{"compound": "In₂SbSe", "space_group": "No. 123", "method": "r²SCAN+rVV10", "average volume per atom [Å³/atom]": 26.1}